Computed values

orthorhombic ordered Si0.25Ge0.75SSe (space group Imm2, #44) was studied in rVV10, where its E_f equals -0.4 eV atom⁻¹.
Within LDA, Al7P6Sb (space group R3m) is found to have a DOS near E_F (about ±0.4 eV) of 0.050 states/eV per atom.
Within rev-vdW-DF2, tetragonal ordered Cd0.8Zn0.2Te (space group I-4m2, #119) is found to have an E_f of -0.4 eV atom⁻¹.
Co4HfNbSi4 (space group Cmmm) (+1.6% uniaxial strain along [100]) was studied in r²SCAN, where its volume per atom equals 13 Å^3/atom.
Na7TaO6 (space group R3) was studied in MACE-MPA-0+D3(BJ) (machine-learned potential), where its second-order elastic constant C44 equals 43.17 GPa and its Poisson's ratio (Voigt–Reuss–Hill average) equals 0.341.
Pb2GeSiO8 (space group C2/m) was studied in GGA-PBEsol, where its min. optical phonon freq. at Γ (imag. as negative) equals 66.07 1/cm.
hexagonal Ru2Ni (space group P-62m, #189) was studied in r²SCAN, where its (ρλ)_c equals 5.467 10⁻¹⁶ Ω m².
orthorhombic Ca3PdAs4 (space group Immm, #71) was studied in PET-OMAD-S (machine-learned potential), where its VRH shear modulus G equals 17.18 GPa, its Young's modulus E in the Hill approximation equals 46.98 GPa, its Poisson's ratio (Voigt–Reuss–Hill average) equals 0.367, its longitudinal sound velocity v_l (polycrystalline) equals 4.205 km/s, its transverse wave speed c_T in a polycrystalline solid equals 1.925 km/s and its Θ_D (elastic) equals 225.3 K.
Ca2Pd (space group I4/mcm) was studied in HISS+SOC, where its computed band gap equals 0.0 eV.
Within r²SCAN, Hf2Ta3MoC6 (space group P-3m1) is found to have a DOS near E_F (about ±0.4 eV) of 0.319 states/eV per atom.
Within HSE, orthorhombic ZrTiPbN2 (space group Cmcm, #63) (at the lattice parameters of ZrTiPbO2) (remark: without LO-TO splitting) is found to have a highest optical phonon frequency at Γ of 868 1/cm.
tetragonal CuAl2AsTe2 (space group I-4m2, #119) was studied in r²SCAN, where its CBM effective mass equals 0.25 mₑ.